1. near-interface O vacancy with N incorporated in an amorphous Al₂O₃/bixbyite In₂O₃(001) stack, 1.2 Å into the amorphous Al2O3 from interface 1: TASK (remark: one site in one model; the same calculation in HSE06 missed its lab check) transition level above valence band of bixbyite In2O3 (+3/+2) 0.89 eV, transition level above valence band of bixbyite In2O3 (+2/0) 1.21 eV, transition level above valence band of bixbyite In2O3 (0/-1) 1.91 eV